| Compound | System | Theory | Remark | Relative energy of substitutional Cl, referenced to the most stable Cl state there [eV] | Relative energy of the substitutional Cl–vacancy pair on Ir sites, referenced to the most stable Cl state there [eV] |
|---|---|---|---|---|---|
| diffusion of Cl along the Σ11 (113)[1-10] symmetric tilt GB in fcc Ir | - | r2SCAN | this method missed its lab check | 0.01 | 0.00 |
| Cl diffusion along the coherent interface of Ir(111) with Ru(0001) | matched at 1:1 surface cells, rotated by 0°, Ru strained by 0.5% and 0.5% | r2SCAN | this method missed its lab check; an idealized interface | 0.00 | 0.33 |